Calculated properties

optB88-vdW//r2SCAN+rVV10 predicts that the reaction OH* + aniline → NHPh* + H2O on amorphous TiO$_2$ with 4.1×10¹⁴ OH/cm² (1.46 nm² cell) (remark: not checked against measurements; one patch of a glass that a learned potential made) has a reaction energy (from the separated reactants to the adsorbed products) of -0.86 eV, a reaction energy (from the separated reactants to the separated products) of -0.09 eV and a desorption energy of the gaseous product of 0.77 eV. ωB97X-D3(BJ) predicts that gaseous PtCp(OH)⁻ (doublet, rearranged, anion of: (cyclopentadienyl)(hydroxo)platinum) has a zero-point energy of 2.575 eV. r2SCAN+rVV10 gives the reaction O-H* + HfCp(NMe2)3 → O-Hf(C5H5)(NMe2)2* + HNMe2 (first ligand exchange) on amorphous Ta2O5 with 4.7 OH per nm² (1.27 nm² cell) (remark: one patch of a glass that a learned potential made) a zero-point correction to the adsorption energy before reaction of 0.03 eV and a zero-point correction to the reaction energy (from the separated reactants to the separated products) of 0.05 eV. ωB97M-V//PBE0-D3(BJ) predicts that the gas-phase reaction Sn(OtBu)4 + NH3 → Sn(NH2)(OtBu)3 + tBuOH (remark: not checked against measurements) has a reaction enthalpy at 298 K of 34.8 kJ/mol, a Gibbs energy of reaction at 298 K and 1 bar of 18 kJ/mol, a Gibbs energy of reaction at 500 K and 1 bar of 4 kJ/mol and a Gibbs energy of reaction at 700 K and 1 bar of -10 kJ/mol. harmonic transition-state theory on RPBE//rev-vdW-DF2 gives CH$_3$CH(a) → CH$_3$C(a) + H(a) on the Ru(10-11) facet a log10 of the forward rate constant in s⁻¹ (200 °C) of 12.8, a log10 of the forward rate constant in s⁻¹ (300 °C) of 12.9, a log10 of the forward rate constant in s⁻¹ (400 °C) of 13.0 and a log10 of the backward rate constant in s⁻¹ (300 °C, per site at unit coverages) of 5.1. PBEsol on HSE06 geometries gives a P$_{\mathrm{O}}$ center in MgO (charge 0, spin 1/2, about D3d symmetry, nucleus: Mg with 5 O at 1.95 to 2.18 Å and 1 P at 2.31 Å, 2.31 Å from the atom with the most spin, mean of 6 alike) a quadrupole coupling eQVzz/h of ²⁵Mg of -11.3 MHz and a net spin on the atom (in its Voronoi cell) of 0.024 electrons. harmonic transition-state theory on RPBE//rev-vdW-DF2 predicts that the step in which adsorbed H$_2$O and adsorbed Cl react to give adsorbed HCl and adsorbed OH on Ir(111) has a log10 of the forward rate constant in s⁻¹ (200 °C, per site at unit coverages) of -0.3, a log10 of the forward rate constant in s⁻¹ (300 °C, per site at unit coverages) of 2.0, a log10 of the forward rate constant in s⁻¹ (400 °C, per site at unit coverages) of 3.7 and a log10 of the backward rate constant in s⁻¹ (300 °C, per site at unit coverages) of 12.4. B2GP-PLYP-D3(BJ)//ωB97X-D3(BJ) predicts that gaseous HfH3(SH) (name: trihydrido(sulfanyl)hafnium) (remark: not checked against measurements) has a vertical ionization energy of 10.46 eV, an adiabatic ionization energy (the cation is rearranged) of 8.82 eV, a vertical electron affinity of 0.31 eV, an adiabatic electron affinity of 0.67 eV and an anion vertical detachment energy of 1.01 eV. r²SCAN gives an O atom (neighbours Zn at 1.92 Å (which has 4 O), Zn at 1.99 Å (3 O), Zn at 1.99 Å (5 O), Zn at 2.04 Å (4 O); 2.59 Å from the defect) at interstitial H (charge -1; as H on metal; nearest metals Zn at 1.7 Å, Zn at 1.7 Å, Zn at 2.6 Å, Ga at 2.6 Å and Zn at 3.4 Å) in amorphous Ga-Zn oxide (Ga:Zn = 1:2) (remark: such values missed their lab check; a learned potential made the glass; usually not the lowest form at this charge) a quadrupole coupling C_Q of ¹⁷O of 2.92 MHz and a field-gradient asymmetry η of 0.41. r2SCAN+rVV10//rev-vdW-DF2 predicts that the reaction Rh(hfac)(CO)2* → Rh(hfac)(CO)* + CO* on Rh(111) (hfac: hexafluoroacetylacetonate) (remark: this method puts whole depositions too far uphill; the slab's lower magnetic state isn't used) has a reaction energy (each species adsorbed separately) of 0.20 eV. r2SCAN+rVV10 gives one HCl molecule in a-SiO$_2$ after densification (at one cell's bottleneck, in a ring of 8 Si and 8 O atoms, centred 1.77 Å from the nearest atom of the undisturbed glass, closest contact H to O 1.71 Å) (remark: not checked against measurements; the glass is a bond-switching model; for the intact gas, which may also react with the glass) a barrier to permeation (highest point of the easiest path through the glass, relative to the free gas) of 1.98 eV, a barrier to diffusion (highest point of the easiest path through the glass, relative to the lowest site) of 2.25 eV and a zero-point correction to the barrier to permeation of 0.08 eV. rev-vdW-DF2 gives CH$_3$I(ads) on β-Mo$_2$N(001) (Mo/N-term.) (remark: this method missed its lab check on binding energies) a harmonic free energy of adsorption at 10 Pa (200 °C) of -0.06 eV, a harmonic free energy of adsorption at 10 Pa (300 °C) of 0.16 eV and a harmonic free energy of adsorption at 10 Pa (400 °C) of 0.37 eV. harmonic transition-state theory on rev-vdW-DF2 gives the reaction Mo(cyclo[CCHCHCHCH])(CH2CHCH2)(CO)2* → Mo(CH2CHCH2)(CO)2* + cyclo[CCHCHCHCH]* on Mo(110) (remark: this method missed its lab check on barriers) a log10 of the forward rate constant in s⁻¹ (200 °C) of 8.5, a log10 of the forward rate constant in s⁻¹ (300 °C) of 9.2, a log10 of the forward rate constant in s⁻¹ (400 °C) of 9.8 and a log10 of the backward rate constant in s⁻¹ (300 °C, per site at unit coverages) of 8.1. r²SCAN predicts that nitrogen adsorption system on bcc tungsten (100) with one adsorbed atom per cell (161 Å² surface cell) (remark: not checked against measurements; the bare face reconstructs in this cell) has a fraction of reflected electrons that keep their in-plane wavevector of 0.65 and a fraction of electrons reflected into another band of 0.36. ωB97M-V/SMD//B3LYP-D4 with 12 explicit outer waters plus a DLPNO-CCSD(T) correction found without them predicts that the aqueous equilibrium [Cu(H2O)4]⁺ + C4H5NO4²⁻ ⇌ [Cu(C4H5NO4)(H2O)]⁻ + 3 H2O (ligand, in any protonation state: iminodiacetate) (remark: the same calculation in ωB97M-V/SMD missed its lab check; the method's mean absolute error on like measurements is 2.3 log units; a structure keeps a stray imaginary mode) has a log10 of the binding constant at 25 °C of 9.2. r²SCAN gives an O atom (bonded to 1 In and 2 Ga; to 2 In and 1 Ga without the defect; 3.79 Å from the defect) at an O vacancy holding one H (charge +1; as H on metal; the missing O was bonded to 1 In, 1 Ga and 2 Zn; nearest metals Zn at 1.9 Å, Zn at 2.0 Å, Ga at 2.9 Å, Ga at 3.0 Å and In at 3.7 Å) in amorphous In-Ga-Zn-O (In:Ga:Zn = 4:2:3) (remark: not checked against measurements; a learned potential made the glass; includes a lasting rearrangement of the glass; without the cell's charged background, about 0.2 eV higher per unit of positive charge; with the core hole its sign may differ) an initial-state O 1s binding-energy shift (relative to its element's mean in the defect-free film) of -0.53 eV and an initial-state O 1s binding-energy shift (relative to the same atom without the defect) of -0.24 eV. r2SCAN+rVV10 predicts that free-standing h-BN monolayer with one B vacancy, the 3 atoms bordering it swapped for O, plus one Rh adatom (at the transition state for passing through) has a distance from the sheet's mid-plane of 2.07 Å, a Bader charge of Rh of 0.14 e, a Hirshfeld moment of Rh of 0.93 μB, a net spin moment of 1 μB, a shortest Rh-B distance of 1.94 Å and a shortest Rh-O distance of 1.95 Å. LAK ΔSCF on r2SCAN geometries predicts that a Zn atom (neighbours O at 1.95, 2.00 and 2.01 Å; H at 1.65 Å; nearest metal Zn at 3.02 Å; 1.65 Å from the defect) at an O vacancy holding one H (charge -1; as H on metal; the missing O was bonded to 1 In, 1 Ga and 2 Zn; nearest metals In at 1.8 Å, Zn at 2.0 Å, Zn at 2.3 Å, Ga at 2.7 Å and Ga at 3.5 Å) in amorphous In-Ga-Zn-O (In:Ga:Zn = 2:1:1) (remark: not checked against measurements; a learned potential made the glass; it may ionize in a larger cell; metals trap two of the electrons, and in HSE06 such forms are almost never as stable as charge +1; without the cell's charged background, about 0.2 eV higher per unit of positive charge) has a core-level Zn 2p binding-energy shift (relative to its element's mean in the defect-free film) of 0.29 eV. optB88-vdW//rev-vdW-DF2 predicts that Ni(Me-amd) adsorbed on Al/Ni-terminated NiAl(110) precovered with 5.3 Al(CH3) per nm² (0.94 nm² cell, Me-amd: N,N'-dimethylacetamidinate) (remark: the same calculation in rev-vdW-DF2 missed its lab check on clean surfaces; an adsorbed state may be short-lived) has a formation energy (against Ni(s), CH4(g), NH3(g) and H2(g)) of 4.05 eV and a change in adsorption energy from the clean surface (positive if weaker) of 0.38 eV. r2SCAN-D4//ωB97M-V predicts that the gas-phase reaction Hf(MeCp)2Me(OMe) + NH3 → Hf(MeCp)2Me(NH2) + MeOH (remark: not checked against measurements; the barrier from the reactants' complex may be much higher) has an activation enthalpy at 298 K (one step, from separated reactants) of 74.9 kJ/mol. r2SCAN+rVV10 predicts that the reaction Si-O + H2O → Si-OH + H-O of one molecule with one Si-O bond in amorphous ZrSiO$_4$ network (at one 1.64 Å bond picked for a low transition state, with the attacked Si bonded to 4 O, and the leaving O to 1 Si and 2 Zr at angles of 100° and 137° to the bond) (remark: a learned potential made the glass; the attacked bond doesn't fully break) has a theoretical gap of the cell at Γ (in the product) of 4.30 eV. HSE06 on r2SCAN geometries predicts that an O atom (bonded to 1 In and 3 Zn; 3.28 Å from the defect) at an O vacancy (charge +2; the missing O was bonded to 1 In and 3 Zn; nearest metals Zn at 2.0 Å, Zn at 2.1 Å, In at 2.3 Å, Zn at 2.6 Å and In at 3.2 Å) in amorphous InGaZnO4 (remark: such values missed their lab check; a learned potential made the glass) has a quadrupole coupling C_Q of ¹⁷O of -2.89 MHz. r2SCAN+rVV10 gives the reaction Si-C + H2 → Si-H + H-C of one molecule with one Si-C bond in amorphous SiOCN with 11% H (modelled as Si40O40N18C10H14) (at one 1.84 Å bond picked as typical, with the attacked Si bonded to 1 O, 2 N and 1 C, and the leaving C to 2 H and 2 Si at angles of 106°, 113° and 114° to the bond, with the molecule beside it, before it reacts) (remark: the glass is a bond-switching model) a distance from the attacked Si to the leaving C of 1.84 Å, a distance from the attacked Si to the molecule's attacking H of 5.56 Å, a distance from the molecule's attacking H to the transferred H of 0.75 Å and a distance from the leaving C to the transferred H of 5.42 Å. GGA-PBEsol gives polar orthorhombic (Pca21) Hf$_{0.5}$Zr$_{0.5}$O$_2$ with Mg on 3.12% of the cation sites and compensating vacancies on 1.56% of the O sites (stress-free, one quasi-random Zr16Hf15MgO63 cell, uniform polarization reversal with the polar and spacer layers swapping roles) (remark: not checked against measurements; another path to the same state is lower) a switching barrier of 101.8 meV per formula unit.